Simulation summary

Ba2CaAg2S4 (space group C2/m), V_Ag⁰, cell size N_atoms = 36
functional: GGA-PBEsol
mean outward displacement of first-shell atoms from the defect site: -0.030 Å
maximum host-atom displacement: 0.133 Å

Zr3Co8Zn (space group Cm), Co_Zr⁰ (next to 12 Co and 4 Zr), cell size N_atoms = 36
functional: r²SCAN
mean outward displacement of first-shell atoms from the defect site: -0.060 Å
maximum host-atom displacement: 0.242 Å